{"compound": "Na3LiSn2O6 (sodium lithium tin oxide)", "space_group": "#1", "method": "r²SCAN", "electron effective mass [electron masses]": 0.41}
{"compound": "KLiCu2Br4 (potassium lithium copper bromide)", "space_group": "#23", "method": "vdW-DF3-opt2", "electron effective mass [electron masses]": 0.51}
{"compound": "K2InBiBr6 (potassium indium bismuth bromide)", "space_group": "#146", "method": "r²SCAN", "electron effective mass [electron masses]": 0.56}
{"compound": "BrTeTl3", "space_group": "#12", "method": "rVV10", "electron effective mass [electron masses]": 0.45}
{"compound": "PbSSeZn", "space_group": "#156", "method": "optB86b-vdW", "electron effective mass [electron masses]": 0.19}
{"compound": "GeSi4C5", "space_group": "I-4", "method": "LDA", "remark": "doubtful", "electron effective mass [electron masses]": 0.30}
{"compound": "GeIn2Te", "space_group": "#122", "method": "mBJ", "electron effective mass [electron masses]": 0.04}